When the aqueous cleavage of the Si-O bond of Si(OH)F2-OSiH3 (a cluster model of SiO2) by water (helped by HF) (3 further explicit waters, etchant at 1 mol/L, associative path) is calculated with ωB97M-V/SMD//B3LYP-D4 (remark: this method missed its lab check), the electronic energy change on forming the reactant complex from the isolated reactants is -35.0 kJ mol⁻¹, the electronic energy change from the separated reactants to the first transition state (forming the Si-O bond) is -28.0 kJ mol⁻¹, the electronic energy of INT1 (adduct) relative to the isolated reactants is -42.5 kJ mol⁻¹, the relative electronic energy of TS2 (3 H transfers, separated reactants as zero) is -15.0 kJ mol⁻¹, the INT2 (adduct) electronic energy relative to infinitely separated reactants is -30.3 kJ mol⁻¹ and the electronic energy of TS3 (H transfer) relative to the separated reactants is -13.8 kJ mol⁻¹. We ran LAK on r2SCAN geometries on a Zn atom (neighbours O at 1.81, 1.86 and 2.03 Å; nearest metal In at 3.13 Å; 2.93 Å from the defect) at an O vacancy (charge +2; the missing O was bonded to 2 In, 1 Ga and 1 Zn; nearest metals Ga at 2.1 Å, In at 2.2 Å, In at 2.7 Å, Zn at 2.9 Å and Ga at 3.1 Å) in amorphous InGaZnO4 of low density (4.75 g/cm³) (remark: such values missed their lab check; a learned potential made the glass; includes a lasting rearrangement of the glass; the sign means little, as η is near 1) and found that its zinc-67 quadrupolar coupling C_Q is 48.6 MHz and its ηQ is 0.93. We ran PBEsol on the a fault with a vector of about [0.35 -0.38 0.46], which began as the antiphase boundary on (2 3 1) with displacement vector 1/2[1 -1 1] in CsCl-type NiAl (remark: not checked against measurements; it slid to another displacement vector as it relaxed) and found that its excess energy per unit area of the APB is 0.746 J/m^2. We ran PBE0-D3(BJ) on the gas-phase reaction cyclo[C(CH(CH3)2)CH2CH2C(CH3)CHCH] → cyclo[C(CH3)CH2CH2C(CHCH3)CHCH] + CH3 and found that its reaction enthalpy at 298 K is 265.1 kJ mol⁻¹ and its entropy of reaction at 298 K and 1 bar is 180 J/(mol K). We ran harmonic transition-state theory on rev-vdW-DF2 on the Ni(C₂H₅)Cl* + H* → NiCl* + C₂H₆* step on the (111) surface of Ni (remark: this method missed its lab check on barriers; the saddle is only one stage's, and another may be higher; DFT didn't follow the whole path) and found that its log10 of the site-normalized forward rate constant in s⁻¹ at unit coverages, 200 °C is 7.6, its log10 of the site-normalized forward rate constant in s⁻¹ at unit coverages, 300 °C is 8.6, its log10 of the site-normalized forward rate constant in s⁻¹ at unit coverages, 400 °C is 9.3 and its lg(k_rev/s⁻¹) at 300 °C, site-normalised, unit coverages is 10.2. We ran optB88-vdW//r2SCAN+rVV10 on an inhibitor layer of 3-hexyne (bound by hexyne + H* → C6H11*) on OH-terminated amorphous TiO₂ (4.1 OH nm⁻²) (surface cell area 1.46 nm²) (remark: r2SCAN+rVV10 missed its lab check on layers' densities and losses; one patch of a glass that a learned potential made; sensitive to the site) and found that its reaction energy per additional molecule on increasing the coverage from 0 to 0.7 nm⁻² is -2.06 eV, its reaction energy per additional molecule on increasing the coverage from 0.7 to 1.4 nm⁻² is -1.82 eV, its reaction energy per additional molecule on increasing the coverage from 1.4 to 2 nm⁻² is -1.85 eV, its reaction energy per additional molecule on increasing the coverage from 2 to 2.7 nm⁻² is -1.72 eV and its reaction energy per additional molecule on increasing the coverage from 2.7 to 3.4 nm⁻² is -1.34 eV. When layered hexagonal (held flat) GaN with Gd on 16.7% of the cation sites (clamped to the wurtzite phase's (0001) plane at 0% biaxial strain, one quasi-random Ga40Gd8N48 cell) is calculated with HSE06 on r2SCAN+rVV10 geometries (remark: not checked against measurements; 4f levels left out), the anion-aligned VBM shift from the wurtzite film is 0.32 eV and the CBM relative to the wurtzite film's CBM (anion-aligned) is 0.04 eV. We ran transition-state theory on r2SCAN+rVV10 on the reaction APTES → C9H22NO3Si* + H* (by C-H scission; APTES = (3-aminopropyl)triethoxysilane) on W (110), bare (surface cell area 1.13 nm², p = 10 Pa) (remark: this method missed its lab check on sticking probabilities; with estimated vibrations) and found that its common logarithm of the net per-site reaction rate in s⁻¹ at 150 °C, competition from other reactions ignored is 4.2, its common logarithm of the net per-site reaction rate in s⁻¹ at 250 °C, competition from other reactions ignored is 4.2, its common logarithm of the net per-site reaction rate in s⁻¹ at 350 °C, competition from other reactions ignored is 4.2 and its common logarithm of the net per-site reaction rate in s⁻¹ at 450 °C, competition from other reactions ignored is 4.1.